Computed values

- BaZnGa in P6_3/mmc, hexagonal, (11-20) surface, 6.5 Å film: PBEsol (remark: doubtful) electronic density of states near the Fermi level (within about 0.2 eV) 0.741 states/eV per atom